Calculated properties

PBEsol run on AlZn2YMg [I-4m2], on the lattice of MgYZn2In finished: density of states within about 0.2 eV of the Fermi level = 0.504 states/eV per atom
HSE06 run on AlAg2Ca3 [Cmmm] finished: density of states within about 0.2 eV of the Fermi level = 0.447 states/eV per atom